Computed values

orthorhombic RuPtPdNi (space group Pmmm, #47), +4.5% shear strain between [001] and [010] / PBE (remark: doubtful) / mean Fermi velocity 2.967 10⁵ m/s
orthorhombic NiCu (space group Cmmm, #65) / WC / mean Fermi velocity 3.373 10⁵ m/s
NbSbI (space group P3m1) / PBE+D3(BJ) / mean Fermi velocity 3.414 10⁵ m/s
orthorhombic GaAlNBi (space group Pmm2, #25) / WC (remark: doubtful) / mean Fermi velocity 7.139 10⁵ m/s